## Ho3Pt4Al7 [C2/m]
r²SCAN results
intermediate principal plasma energy normalized to the largest: 0.65
solar absorptivity of a planar surface: 37 %
visible light transmittance of a film 10 nm thick: 26 %
−ε′/ε″ (633 nm): 0.38
633 nm reflectivity: 62 %
polarised reflectance contrast ΔR at 633 nm: 2 points

## La3Bi2Te [C2/m]
r²SCAN results
G-modulus: 30 GPa
modulus of elasticity in tension: 75 GPa

## NiPd₄Al [Cmmm, no. 65]
r²SCAN results
incompressibility: 178 GPa

## FeAg [P4/mmm], double counting: fixed, bands: r2scan, kelvin: 600, wavelength: 5000
r2SCAN+DMFT at 600 K with a fixed double counting results
paramagnetic gap from the DMFT optics calculation: 0.0 eV
reflectance at a wavelength of 5000 nm from dynamical mean-field theory: 84 %
DMFT absorption coefficient at 5000 nm: 28.1 per μm
ratio of DMFT to DFT optical spectral weight up to 0.5 eV: 59 %
α_sol (flat surface, DMFT): 31 %
T_vis of a 10 nm metal film from DMFT: 24 %

## CaZn₂F₆ [P3̄1m, no. 162]
HSE06 results
calculated direct band gap: 7.54 eV

## Ho4BBr5 [C2/m]
r2SCAN+rVV10 results
mass density: 6.79 g/cm^3
formation energy with respect to competing phases: 2 meV per atom
DOS(EF): 0.37 per eV per atom

## ZrOSe [P2₁3, no. 198], temperature: 300
Boltzmann equation in the hybrid HSE06 results
direction-averaged lattice thermal conductivity κ_lat at 300 K from the HSE06 phonon BTE: 8.42 W/mK
lattice thermal conductivity along the least conductive direction at 300 K (BTE, HSE06): 8.42 W/mK
ratio of maximum to minimum directional lattice thermal conductivity at 300 K from the Boltzmann transport equation with HSE06: 1.00
mean relative phonon linewidth at 300 K (BTE, HSE06): 0.60 %
off-diagonal share of the lattice thermal conductivity at 300 K in an HSE06 BTE calculation: 2.00 %

## CaBi₂O₄ [C2/m, no. 12]
r2SCAN+rVV10 results
G-modulus: 32 GPa
modulus of elasticity in tension: 81 GPa

## CrAsSe₃ [C2/m, no. 12]
r2SCAN+rVV10 results
incompressibility: 32 GPa

## Ag₂CdSiSe₂S₂ [C2, no. 5]
HSE06 with independent particles, at long wavelengths results
zero-frequency IPA birefringence from the HSE06 band structure: 0.055
HSE06 independent-particle refractive index in the long-wavelength limit: 2.42

## ordered Hg₀.₂₅Zn₀.₇₅Te [I4̄2m, no. 121]
a fit to the RPA's screening (on r2SCAN's bands) results
screening wavenumber: 1.16 Å⁻¹

## Pr2CF2 [P-3m1]
HSE06+D3 results
heat of formation: -2.41 eV/atom